DFT results

Within r²SCAN + SOC, KAu4Sn6 in Fddd (r2SCAN structure, axes a < b < c) is found to have a product ρλ of resistivity and mean free path (constant mean free path, along a) of 22.7 ×10⁻¹⁶ Ω m², a product ρλ of resistivity and mean free path (constant mean free path, along b) of 22.3 ×10⁻¹⁶ Ω m², a product ρλ of resistivity and mean free path (constant mean free path, along c) of 65.8 ×10⁻¹⁶ Ω m² and a product ρλ of resistivity and mean free path (constant mean free path, from the conductivity's mean over directions) of 28.8 ×10⁻¹⁶ Ω m². A freestanding 0.66-nm-diameter nanowire oriented along the [110] direction of niobium phosphide (NbP) in I4_1md, #109 (10 atoms per unit cell, composition Nb5P5, T = 300 K, transport along the wire axis) was studied in PBEsol on rescaled r²SCAN geometries (remark: not checked against measurements; partly reconstructed from the ideal cut), where its ballistic conductance equals 3.33 G₀, its ballistic conductance per cross-sectional area equals 0.773 ×10¹⁵ S/m², its ratio to the bulk's ballistic conductance per area equals 10.7 and its ratio to the bulk's conductivity (at the same constant relaxation time) equals 10.3.